DFT results

Calculations on holes in BaGe2As2 (P42mc) with r2SCAN+SOC (remark: The undoped crystal's own electrons and holes change the coefficient by 10 μV/K or more up to 10¹⁸ per cm³ at 600 K and up to 10¹⁹ at 900 K, and the second set's often at heavier doping and lower temperature too. Those values hang on the gap, and on giving electrons and holes the same relaxation time. r2SCAN usually makes a gap too narrow. HSE06 gives these bands a gap of 0.69 eV) yield a S at carrier concentration 1e+18 cm⁻³ and T = 600 K of 280 uV/K, a S at carrier concentration 1e+19 cm⁻³ and T = 600 K of 236 uV/K and a S at carrier concentration 1e+20 cm⁻³ and T = 600 K of 89 uV/K.
With r²SCAN, we obtain for Sr2BN2Cl (Pnma) (at 300 K) a median free path of the heat carriers of 13 nm, a median group velocity of heat-carrying phonons of 1.9 km s⁻¹ and a median lifetime of heat-carrying phonons of 7.4 ps.
Calculations on electrons in zinc-blende GaN (F-43m) with HSE06+SOC yield a S at carrier concentration 1e+18 cm⁻³ and T = 600 K of -375 uV/K, a S at carrier concentration 1e+19 cm⁻³ and T = 600 K of -188 uV/K and a S at carrier concentration 1e+20 cm⁻³ and T = 600 K of -59 uV/K.
Calculations on electrons in CuSiAsS (R3m) with HSE06+SOC yield a S at carrier concentration 1e+18 cm⁻³ and T = 600 K of -582 uV/K, a S at carrier concentration 1e+19 cm⁻³ and T = 600 K of -385 uV/K, a S at carrier concentration 1e+20 cm⁻³ and T = 600 K of -199 uV/K and a S at carrier concentration 1e+21 cm⁻³ and T = 600 K of -80 uV/K.